Calculated properties

Compound	Symmetry	Case	Theory	Remark	Result
Sc$_4$Pt$_2$PdNi	R$\bar{3}$m	at 4 GPa	r2SCAN meta-GGA	-	mean atomic volume 16.8 Å^3/atom
La2FeIr4Sn3	P-4m2	-	r2SCAN meta-GGA	-	mean atomic volume 21.1 Å^3/atom
Mn$_7$Ni	I4/mmm	-	r2SCAN meta-GGA	not the ground state; doubtful	enthalpy of formation 0.47 eV per atom
Nb$_2$RuCo$_3$	R$\bar{3}$m	+1.5% biaxial strain in the (0001) plane	r2SCAN meta-GGA	-	cell length a 4.839 Å; lattice parameter c 11.88 Å; theoretical density 9.586 g cm⁻³; mean nearest-neighbor separation 2.557 Å; distance from niobium to the closest atom in its first coordination shell 2.829 Å; distance from niobium to the furthest atom in its first coordination sphere 2.978 Å
Ru$_2$Ir$_9$Co	P4/mmm	-2.4% biaxial strain in the (001) plane	r2SCAN meta-GGA	doubtful	largest local magnetic moment (spin contribution) 1.952 μ_B
AgC4N3	Ima2	-	rev-vdW-DF2	-	enthalpy of formation 0.47 eV per atom
CuNb	Pm$\bar{3}$m	-	DFT (PBEsol)	-	theoretical density 8.821 g cm⁻³; mean nearest-neighbor separation 2.674 Å; cell length a 3.088 Å; ⟨d$_{NN}$⟩ (Nb site, 8-fold coordination) 2.674 Å
Cu$_2$ZnSiTe$_3$S	Pc	-	PET-MAD-S 1.6+D3(BJ) (machine-learned potential)	without LO-TO splitting	highest optical phonon frequency at Γ 434 cm^-1
NbW$_3$Ni$_4$Ge$_4$	Pm	+0.75% biaxial strain in the (001) plane	r2SCAN meta-GGA	-	distance from nickel to the furthest atom in its first coordination sphere 2.388 Å; strain perpendicular to the (001) plane -0.795 %
K2BaCd2Se4	C2/m	-	vdW-DF-cx	doubtful	hole effective mass (harmonic mean over directions) 0.850 m_0
Mg$_2$Pb$_5$S$_5$Se$_2$	R3m	-	r2SCAN meta-GGA	-	calculated min. direct gap 0.916 eV
Sr$_6$In$_2$O	Fm$\bar{3}$m	-0.5% uniaxial strain along [111]	HSE12s	-	calculated bandgap energy 0.00 eV
MnFe$_2$Si$_3$	Cmmm	-	DFT-LDA	-	density of electronic states g(E) within roughly 0.2 eV on either side of the Fermi level 0.657 states/eV per atom; electron spin polarization in an energy window around E$_F$ -40.25 %; largest local magnetic moment (spin contribution) 1.446 μ_B; E$_{MCA}$ (positive: easy axis, negative: easy plane) -0.056 meV per atom; magneto-crystalline anisotropy energy (MAE) per volume (positive values favour an easy axis) -0.713 MJ/m³; atomic orbital magnetic moment (most magnetic element) 0.015 μ_B
Ag$_5$Cu$_3$	P4/mmm	-	r2SCAN meta-GGA	-	enthalpy of formation 0.04 eV per atom
TiSn$_2$VSe$_3$S$_5$	Pm	-	DFT-LDA	-	density of electronic states g(E) within roughly 0.4 eV on either side of the Fermi level 0.451 states/eV per atom; electron spin polarization in an energy window around E$_F$ 35.39 %; largest local magnetic moment (spin contribution) 1.031 μ_B
Li$_3$LaAs$_2$	P$\bar{3}$m1	-	G0W0+BSE	-	median energy of optical excitations 3.176 eV